DFT results

orthorhombic Lu2Mo3O12 was studied in PBE0, where its volume equals 20.2 Å³/atom.
Within r²SCAN+rVV10, LiGe3AsTe5 (space group R3m) is found to have a volume of 26.2 Å³/atom.